Calculated properties

With optB88-vdW, we obtain for Pb4SOSeTe (space group P2/m) (remark: doubtful: it includes the strain energy of another functional's geometry) an energy of mixing from Pb4S2SeTe and Pb4O2SeTe in the P2/m structure of 56.29 meV/atom.